When a (100)-oriented ErCu₄Al₈ surface (I4/mmm) (terminated by a half layer of Al, with ErAl₄ beneath) is calculated with DFT-r2SCAN, the WF is 4.11 eV.